Simulation summary

formula & space group & theory & result \\
\hline
Sr₃AgPd₂Zn₃Ga₃ & Cm & DFT-r2SCAN & density of states within about 0.4 eV of the Fermi level 0.425 states/eV per atom; highest zone-centre vibration of the computed cell 214.0 cm⁻¹ \\
V₂MoMn & P4/mmm & HISS & volume 12.8 Å³/atom \\